DFT results

1. Mo3Cr intermetallic [Pm-3n, #223], neutral molybdenum vacancy (V_Mo), Mo-rich case, periodic cell with 32 atoms: r2SCAN formation energy 3.6 eV
2. InGaSSe [Pmn21, #31], neutral sulfur vacancy (V_S), 32-atom supercell, referenced to the pure elements: PBEsol formation energy 2.3 eV
3. CoPtNi6 intermetallic [P-6m2, #187], neutral nickel vacancy (V_Ni) (site 1 of 2), 24-atom supercell, referenced to the pure elements: PBEsol formation energy 1.5 eV
4. MgRuNiAl intermetallic [F-43m, #216], neutral antisite magnesium on the nickel sublattice (Mg_Ni), 32-atom supercell, referenced to the pure elements: PBEsol formation energy 1.0 eV
5. ZrTiSe2Te2, neutral antisite titanium on the tellurium sublattice (Ti_Te) in a sheet, 36-atom supercell, referenced to the pure elements: PBEsol formation energy 2.1 eV
6. palladium nickel selenide PdNi5Se8 [I-4m2, #119], neutral antisite selenium on the nickel sublattice (Se_Ni) (6-fold site), 28-atom supercell, referenced to the pure elements: optPBE-vdW (remark: doubtful: it includes the strain energy of another functional's geometry) formation energy 2.5 eV
7. MnPd9Ga2 [P4/mmm], neutral Mn-on-Pd antisite (site 2 of 4), 48-atom cell, from the pure elements: r2SCAN (remark: not the ground state) formation energy -0.9 eV
8. cadmium mercury zinc sulfide CdHgZn2S4 [P-42m, #111], neutral antisite mercury on the zinc sublattice (Hg_Zn), 32-atom supercell, referenced to the pure elements: r2SCAN formation energy 1.6 eV